DFT results

two-atom system of uncharged N and Re in free space, interaction energy as a fraction of the bare internuclear repulsion, lowest state identified
functional: scalar-relativistic r2SCAN
remark: not checked against measurements; lacks spin-orbit coupling, which matters here
screening function at an interatomic distance of 0.8 Å: 0.0142
screening function at an interatomic distance of 0.9 Å: 0.00885
screening function at an interatomic distance of 1 Å: 0.00530
screening function at an interatomic distance of 1.1 Å: 0.00292
screening function at an interatomic distance of 1.2 Å: 0.00130
screening function at an interatomic distance of 1.3 Å: 0.000189

surface reaction MoCl4(ads) + Si(CH3)3(ads) → MoCl3(ads) + SiCl(CH3)3(ads) on Mo(110)
functional: optB88-vdW//rev-vdW-DF2
remark: this method puts whole depositions too far uphill
reaction energy at infinite separation of the adsorbed species: 1.68 eV

two-atom system of uncharged Tc and Ba in free space, for the lowest-energy unrestricted determinant found
functional: scalar-relativistic r2SCAN
net unpaired electron count at an internuclear distance of 0.8 Å: 1
net unpaired electron count at an internuclear distance of 0.9 Å: 1
net unpaired electron count at an internuclear distance of 1 Å: 1
net unpaired electron count at an internuclear distance of 1.1 Å: 1
net unpaired electron count at an internuclear distance of 1.2 Å: 1
net unpaired electron count at an internuclear distance of 1.3 Å: 1

gas-phase dissociative electron attachment e⁻ + InMe2Et → InMe2 + C2H5⁻
functional: ωB97M-V//ωB97X-D3(BJ)
remark: not checked against measurements
reaction threshold energy from thermochemistry at 0 K: 2.73 eV

gas-phase reaction GaCl2(OPh) → GaCl2 + OPh
functional: a collision-limit estimate on r2SCAN-D4//PBE0-D3(BJ)
remark: not checked against measurements
maximum possible log10 k∞ at 200 °C, k∞ in s⁻¹: -10.1
maximum possible log10 k∞ at 300 °C, k∞ in s⁻¹: -5.0
maximum possible log10 k∞ at 400 °C, k∞ in s⁻¹: -1.4

orthorhombic Pca2₁ HfO2, (101) film, biaxial strain ε = -1%, uniform switching, spacer layer becoming polar and polar layer becoming spacer
functional: LDA
remark: the same calculation in r2SCAN+rVV10 missed its lab check; real films switch at far lower fields
intrinsic coercive field from the maximum slope of the switching path, forward: 17.2 MV/cm
intrinsic coercive field for backward switching, from the steepest slope of the energy path: 17.1 MV/cm

complexation reaction [Sb(OH)3] + NH2OH → [Sb(NH2OH)(OH)3] in water, ligand, in any protonation state: hydroxylamine
functional: ωB97M-V/SMD//B3LYP-D4 with 12 explicit outer waters plus a DLPNO-CCSD(T) correction found without them
remark: not checked against measurements, and ωB97M-V/SMD's mean absolute error on binding constants is 1.8 log units
log_10 K (25 °C): 0.4

amorphous indium gallium zinc oxide with an atomic ratio of In:Ga:Zn = 2:2:1, In atom (bonded to 4 O at 2.01 to 2.10 Å), quenched structure 2, no defects
functional: HSE06 on r2SCAN geometries
remark: such values missed their lab check, which had only other elements; a learned potential made the glass
¹¹⁵In quadrupole coupling C_Q (eQV_zz/h): 253 MHz

Mg-substituted polar orthorhombic HfO2 with Mg on 6.25% of cation sites and 3.12% of the O sites vacant to compensate it, Hf30Mg2O62 SQS (one configuration), (111) film, in-plane strain +2% biaxial, single domain, long axis labelled 1, polarization axis labelled 3 with its sense taken from the fluorite parent
functional: r2SCAN+rVV10
remark: not checked against measurements
piezoelectric strain coefficient d33,f of a clamped thin film, normal to the film plane: 4.41 pm/V

OsCp2 adsorbed on α-cristobalite SiO2(101) with 4.9 single silanols per nm², coverage 0.61 per nm², intact
functional: r2SCAN+rVV10
total Bader charge summed over the adsorbate atoms, net of nuclear charge: 0.07 e
adsorption-induced vacuum level shift: -0.48 eV

gas-phase ion-pair formation e⁻ + Rh(EtCp)(C2H4) → Rh(EtCp)⁻ + C2H4⁺ + e⁻
functional: r2SCAN-D4//ωB97X-D3(BJ)
remark: not checked against measurements
reaction threshold energy from thermochemistry at 0 K: 11.54 eV

gaseous AuCl(N2)⁻, doublet, in loosely held pieces, anion of: chloro(dinitrogen)gold
functional: ωB97X-D3(BJ)
zero-point energy: 0.182 eV

loss of a C atom from COH* to the Al/Sc-terminated Al3Sc(111) surface, leaving OH* + C*
functional: harmonic transition-state theory on rev-vdW-DF2
remark: this method missed its lab check on barriers; no saddle, as the path falls straight to the products
log10 of the rate constant of the forward reaction in s⁻¹ at 200 °C: 8.5
log10 of the rate constant of the forward reaction in s⁻¹ at 300 °C: 9.3
log10 of the rate constant of the forward reaction in s⁻¹ at 400 °C: 9.9

Ba2TiO4 (Ruddlesden-Popper), (001) film at 0% biaxial strain, space group Fmm2, the ideal Ruddlesden-Popper cell's axes a ≤ b
functional: r2SCAN+rVV10
remark: not checked against measurements
a-axis lattice constant: 4.000 Å
unit-cell edge length b: 4.000 Å
c-axis length: 13.276 Å
formula-unit volume: 106.22 Å3
mean interoctahedral B–X–B bond angle: 177.1 degrees

aqueous-phase ligand exchange [Ni(C2H4NO2)(H2O)4]⁺ + C2H4NO2⁻ → [Ni(C2H4NO2)2(H2O)2] + 2 H2O, ligand, in any protonation state: glycinate
functional: PBE0-D3(BJ)/SMD//B3LYP-D4 with 12 explicit outer waters
remark: the same calculation in ωB97M-V/SMD missed its lab check; the method's mean absolute error on like measurements is 2.2 log units
log10 of the stability constant at 25 °C: 4.7

a Si vacancy near the interface of HfO2 on Si(001), 1.7 Å into the Si from interface 1, the upper (001) face of Si against HfO2, at a site bonded to 4 Si
functional: HSE06
remark: one site in one model
integrated spin density in charge state -1: 1 Bohr magnetons
closest Si–Si distance across the vacancy at charge -1: 2.61 Å
maximum on-site spin moment from Hirshfeld partitioning, on Si, charge state -1: 0.43 Bohr magnetons

gas-phase reaction Hf(CH3O)3Cp + Si(OH)(NH2)3 → Hf(OSi(NH2)3)(CH3O)3 + CpH, second reactant: a molecular model of a silanol on nitride; surface modeled: silicon nitride
functional: r2SCAN-D4//ωB97X-D3(BJ)
remark: not checked against measurements; the new group bends back onto the metal, which a surface may not allow
Δ_rH(298 K): -23.2 kJ/mol

tetragonal iridium oxide (IrO2) (P42/mnm), H_i center, P_H2 = 1 bar, solid solution only, compounds not considered
functional: PBEsol on rescaled r2SCAN geometries
remark: not checked against measurements
log₁₀ solubility of H (H/host atomic ratio) at 100 °C: -6.5
log₁₀ solubility of H (H/host atomic ratio) at 400 °C: -5.2
log₁₀ solubility of H (H/host atomic ratio) at 800 °C: -4.6

pristine C54 TiSi2(001), O atom (bonded to H and C, and to Ti of the surface) of intact adsorbed hexafluoroacetylacetone (enol), areal coverage of 0.64 per square nanometer
functional: PBEsol ΔSCF on r2SCAN+rVV10 geometries
remark: its lab check passed, but had no case like this; the thin slab distorts; the surface is metastable, as it has a lower form
binding energy E_b of the oxygen 1s level with respect to the Fermi energy after calibration to one experimental line: 534.18 eV

low-k organosilicate glass (SiCOH) with a 1:3 CH3:Si ratio (Si30C10O55H30 supercell), reaction Si-CH3 + HCl → Si-Cl + CH4 of one molecule with one Si-CH3 bond, attack on Si bonded to 3 O and 1 C, cleaving one typical 1.84 Å bond to C that carries 3 H and 1 Si, at 107°, 113° and 114° to that bond
functional: rev-vdW-DF2 on r2SCAN+rVV10 geometries
remark: not checked against measurements; the glass is a bond-switching model
initial-state energy (molecule next to the bond) referenced to the free gas and the bare glass: -0.40 eV

amorphous InZnO_x (In/Zn = 2/1), O atom (bonded to 3 In and 1 Zn at 1.94 to 2.24 Å), quenched structure 2, no defects
functional: r2SCAN
remark: such values missed their lab check; a learned potential made the glass
¹⁷O NMR quadrupolar coupling parameter C_Q: -1.70 MHz
asymmetry parameter of the nuclear quadrupole interaction: 0.60

reaction CoCl2* + SiH3* → CoCl* + SiH3Cl* on the Si-terminated CoSi2(111) surface
functional: harmonic transition-state theory on optB88-vdW//rev-vdW-DF2
remark: the same calculation in rev-vdW-DF2 missed its lab check on barriers; only an estimate, as no saddle converged; further bonds break past the saddle
log10 k_fwd (s⁻¹ per site, unit coverages) at 200 °C: 6.0
log10 k_fwd (s⁻¹ per site, unit coverages) at 300 °C: 7.0
log10 k_fwd (s⁻¹ per site, unit coverages) at 400 °C: 7.7
log10(k_rev/s⁻¹) at 300 °C, per site at unit coverages: 11.0

non-crystalline Ta2O5 with 4.7 surface OH groups per square nanometer, tricarbonyl(cycloheptatriene)molybdenum adsorbed, supercell area of 1.27 nm²
functional: transition-state theory on ωB97M-V//r2SCAN+rVV10
remark: not checked against measurements; one patch of a glass that a learned potential made; the slab has a lower form
Arrhenius activation energy of molecular desorption at 250 °C: 1.32 eV
base-10 logarithm of the rate constant for desorption of the intact molecule in s⁻¹ at 150 °C: 3.0
base-10 logarithm of the rate constant for desorption of the intact molecule in s⁻¹ at 250 °C: 6.0
base-10 logarithm of the rate constant for desorption of the intact molecule in s⁻¹ at 350 °C: 8.1
base-10 logarithm of the rate constant for desorption of the intact molecule in s⁻¹ at 450 °C: 9.5

SiO2/Si(001) (model 3), Si atom (bonded to 1 O at 1.66 Å and 3 Si at 2.29 to 2.61 Å; 1.4 Å from the defect's centre; 0.9 Å into the Si from the interface) at an O vacancy (charge 0; 0.4 Å into the Si from the interface) in a stack
functional: HSE06 ΔSCF
remark: atoms' shifts narrowly missed their lab check; one small model of the interface; the frozen core made Si's shifts 12% too large in test molecules
Si 2p binding energy shift with respect to the same atom without the defect: -0.55 eV